First-principles data

[SevenNet-0+D3(BJ) (machine-learned potential)] YZr2NbO8 in I-4: elastic modulus C11 = 286.9 GPa, elastic modulus C12 = 96.72 GPa, elastic modulus C13 = 89.47 GPa, elastic modulus C33 = 262.5 GPa, elastic modulus C44 = 23.92 GPa
[GGA-PBEsol] Al4N3Sb in Pm: mean atomic volume = 15.1 A^3/atom
[r²SCAN+SOC] InAl4Sb2P3 in Cm: formation energy per atom = -0.45 eV atom⁻¹
[HSE] Zr2WGe2Si4 in C222, on the lattice of Ta2WGe2Si4: calculated band gap = 0.00 eV
[PBEsol+DMFT] Mg2Ni4AsP3 in Amm2, +1.8% shear strain between [100] and [001]: largest long-lived d-shell local moment in the paramagnetic state = 0.046 μB, largest instantaneous d-electron local moment = 0.956 μB, m*/m_band = 1.185
[r²SCAN] K2HfTeO6 in Fm-3m, -1.2% uniaxial strain along [001]: static dielectric constant κ = 15.6
[r²SCAN] Cs4KF5 in I4: lowest zone-center optical phonon frequency (negative if imaginary) = 18.14 1/cm, mean electronic dielectric constant ε_∞ = 2.231, isotropically averaged refractive index n(λ → ∞) = 1.494, linear birefringence (e-ray index minus o-ray index) = 0.001
[GGA-PBEsol] MgAgCl3 in R-3, +3% biaxial strain in the (0001) plane (remark: without LO-TO splitting): maximum zone-center phonon frequency (no LO-TO splitting) = 280 1/cm
[PET-OMat-S (machine-learned potential)] Pt5Al in P-62m: lowest zone-center optical phonon frequency (negative if imaginary) = 36.85 1/cm
[HISS] Zn3Hg3Se2S4 in Cm (remark: without LO-TO splitting): maximum zone-center phonon frequency (no LO-TO splitting) = 328 1/cm
[r²SCAN+D4] SrMgS2 in P4/mmm: calculated band gap = 2.28 eV
[LDA] SrOs2O6 in P-31m: mean atomic volume = 13.3 A^3/atom